Computed values

NiAs-type TiTe (space group P63/mmc)
functional: DFT (r2SCAN)
remark: the magnetic order is undecided
largest atomic magnetic moment: 0.10 μ_B
magnetic polarization J: 0.03 T
Fermi-level spin polarization magnitude: 10 %
min(E_non-FM) − EFM: 1 meV per magnetic atom

NiFe2TcO6 (space group R32, No. 155)
functional: r2SCAN+U
largest atomic magnetic moment: 3.89 μ_B
magnetic polarization J: 0.23 T
min(E_non-FM) − EFM: -211 meV per magnetic atom

Ti6O11 (space group Pm, No. 6)
functional: r2SCAN+U
largest atomic magnetic moment: 0.58 μ_B
magnetic polarization J: 0.05 T
Fermi-level spin polarization magnitude: 12 %
min(E_non-FM) − EFM: 11 meV per magnetic atom

NaCrS2 (space group P-3m1, No. 164)
functional: r2SCAN+rVV10
largest atomic magnetic moment: 2.79 μ_B
magnetic polarization J: 0.00 T
min(E_non-FM) − EFM: -0.6 meV per magnetic atom
lab value: NaCrS2 (R-3m): ordered moment = 2.48 μB (for Cr, powder neutron diffraction)

MnNbWO6 (space group P4_2nm, No. 102)
functional: r2SCAN+U
largest atomic magnetic moment: 4.11 μ_B
magnetic polarization J: 0.00 T
min(E_non-FM) − EFM: -23 meV per magnetic atom

Pt3CrO8 (space group P2/m, No. 10)
functional: DFT (r2SCAN)
largest atomic magnetic moment: 1.98 μ_B
magnetic polarization J: 0.19 T
Fermi-level spin polarization magnitude: 90 %
min(E_non-FM) − EFM: 6 meV per magnetic atom

KMn2Cl6 (space group Pc, No. 7)
functional: DFT (r2SCAN)
largest atomic magnetic moment: 4.09 μ_B
magnetic polarization J: 0.47 T
Fermi-level spin polarization magnitude: 100 %
min(E_non-FM) − EFM: 32 meV per magnetic atom

Gd3O2NH2 (space group R3m, No. 160)
functional: DFT (PBE)
largest atomic magnetic moment: 6.79 μ_B
magnetic polarization J: 0.00 T
min(E_non-FM) − EFM: -9 meV per magnetic atom

Cs2Mn3O4 (space group Ibam, No. 72)
functional: r2SCAN+rVV10
largest atomic magnetic moment: 3.85 μ_B
magnetic polarization J: 0.00 T
min(E_non-FM) − EFM: -236.9 meV per magnetic atom

NiPO4 (space group Cmcm, No. 63)
functional: r2SCAN+rVV10
largest atomic magnetic moment: 0.99 μ_B
magnetic polarization J: 0.20 T
Fermi-level spin polarization magnitude: 80 %
min(E_non-FM) − EFM: 7 meV per magnetic atom

CoZnAl2 (space group P4/mmm, No. 123)
functional: DFT (r2SCAN)
largest atomic magnetic moment: 0.93 μ_B
magnetic polarization J: 0.00 T
Fermi-level spin polarization magnitude: 0.0 %
min(E_non-FM) − EFM: -19 meV per magnetic atom

ReOCl2 (space group C2/m)
functional: r2SCAN+rVV10
largest atomic magnetic moment: 0.37 μ_B
magnetic polarization J: 0.00 T
Fermi-level spin polarization magnitude: 0.0 %
min(E_non-FM) − EFM: -10 meV per magnetic atom